Computed values

- Sc6Zr2N [C2/c], (110) surface, ending in half a plane of Sc over Sc and Sc and, on the other side, ending in half a plane of Sc over Sc2N: DFT (r2SCAN) average surface formation energy 1.50 J/m², average isotropic surface stress (positive = tensile) 1.0 N/m
- rhombohedral Ag7ZnF12 [R-3], (10-11) facet, terminated by Ag over F and, on the other side, terminated by F over F and AgF: DFT (r2SCAN) average surface formation energy 0.25 J/m², average isotropic surface stress (positive = tensile) 0.0 N/m